Compound, Case, Method, Remark, "Domain-wall motion barrier without the defect, for the same wall area [eV]"
a vacancy of Al paired with O in place of N at the 180° domain wall on (10-10) in wurtzite AlN, "the zigzag inversion boundary IDB*, charge -2, defect at (0.333, 0.667, 0) and (0.333, 0.667, -0.5) of the non-polar parent's cell, one defect per 93 Å² of wall, wall moving held flat", r²SCAN+rVV10, not checked against measurements, 3.109
vacancy on the O sublattice at the 180° ferroelectric domain wall on (110) in polar orthorhombic (Pca2₁) Hf0.5Zr0.5O2, "with the tetragonal pattern reversed and the polar layers in register, cations ordered in planes that alternate along c, charge +2, defect at (0.25, 0.25, 0.25) of the non-polar parent's cell, 4-fold O site, one defect per 74 Å² of wall, wall moving with oxygen crossing the cation plane", HSE06 on r²SCAN+rVV10 geometries, not checked against measurements; depends on the cell's width, 0.283